α-quartz SiO2 (P3221), Cr on Si's site, charge -1, spin 3/2, about C2 symmetry, nucleus: Si with 4 O at 1.57 to 1.63 Å, 3.2 Å from the atom with the most spin, mean of 2 alike
functional: r2SCAN on HSE06 geometries
remark: the isotropic part lacks core polarization
Si-29 contact hyperfine constant: -10.4 MHz
A_dip(²⁹Si) (A∥ = A_iso + 2A_dip): -0.77 MHz